Simulation summary

K₂HfTaO₆ (Fm-3m, cubic), La(K), 1-in-8 replacement | HSE06 hybrid DFT | substitution energy -10.2 eV
Ta₃Co (Pm-3n, cubic), Ti(Ta), 1-in-24 replacement | r2SCAN meta-GGA | substitution energy -0.2 eV
ZrZn₃ (Pm-3m, cubic), W(Zr), 1-in-8 replacement | HSE06 hybrid DFT | substitution energy 1.6 eV
InGa3P3As (Amm2), B substituting for Ga (next to 1 As and 3 P), 1 in 12 | r2SCAN+rVV10 | substitution energy 1.5 eV
Ta₅NbRh₂ (P-4m2, tetragonal), Ti(Nb), 1-in-4 replacement | r2SCAN meta-GGA | substitution energy -0.3 eV
NbPdSi (Pnma), Co substituting for Pd, 1 in 8 | r2SCAN meta-GGA | substitution energy 0.3 eV
MnFePtNi5 (Pmmm), Mo substituting for Mn, 1 in 4 | DFT (PBEsol) | substitution energy 0.3 eV
B20 RuSi, Tc(Ru), 1-in-16 replacement | r2SCAN meta-GGA | substitution energy 0.4 eV
In2Ga2As3Sb (Fmm2), Sn substituting for Sb, 1 in 4 | DFT-LDA (remark: doubtful: it includes the strain energy of another functional's geometry) | substitution energy 0.9 eV
TlTe (C2/c, monoclinic), Zn(Tl), 1-in-16 replacement | DFT (PBEsol) | substitution energy 0.3 eV
Sn₈Si₇C (Cm, monoclinic), In(Sn) (site 2 of 8), 1-in-24 replacement | DFT (PBEsol) (remark: doubtful) | substitution energy 0.3 eV
BaAg2SiSe2Te2 (C2), Bi substituting for Se, 1 in 8 | optB86b-vdW (remark: doubtful: it includes the strain energy of another functional's geometry) | substitution energy 1.9 eV